First-principles data

* rhombohedral TlCoF₆ (space group R-3): r2SCAN+rVV10 energy of formation -2.1 eV per atom
* Ni4CuAl3 (space group P4/mmm): optB86b-vdW energy of formation -0.5 eV per atom